clean platinum (111) surface, MoO2Cl2 adsorbed on a full inhibitor layer of butanal (bound by butanal → C4H7O* + ½ H2; 5.4 per nm²), slab cell with a surface area of 1.67 nm² by r2SCAN+rVV10 (remark: not checked against measurements; the reference layer relaxed to a lower form) -> energy change on adsorption of the intact molecule (negative if bound) -0.41 eV
Cp2MoH2-exposed amorphous HfO2 (6.7 OH·nm⁻²) carrying O-MoH(C5H5)2* from reaction with O-H*, with H2 released, H2 adsorbed, slab cell with a surface area of 1.19 nm² by rev-vdW-DF2//r2SCAN+rVV10 (remark: not checked against measurements; one patch of a glass that a learned potential made; the reference surface relaxed to a lower form) -> energy change on adsorption of the intact molecule (negative if bound) -0.11 eV
bare Cu(111), HfCl4 adsorbed on a full inhibitor layer of octylphosphonic acid (bound by OctPO3H2 → PC8H18O3* + ½ H2; 5.4 per nm²), less one molecule per cell,, 1.48 nm² cell by optB88-vdW//r2SCAN+rVV10 (remark: not checked against measurements; the reference layer relaxed to a lower form) -> energy change on adsorption of the intact molecule (negative if bound) -0.46 eV
Mo native oxide, modeled as a-MoO3 with 4.1 OH/nm², tetrakis(dimethylamido)hafnium adsorbed on a full inhibitor layer of butanethiol (bound by BuSH + OH* → C4H9S* + H2O; 4.1 per nm²), slab cell with a surface area of 1.46 nm² by rev-vdW-DF2//r2SCAN+rVV10 (remark: not checked against measurements; one patch of a glass that a learned potential made) -> energy change on adsorption of the intact molecule (negative if bound) -0.83 eV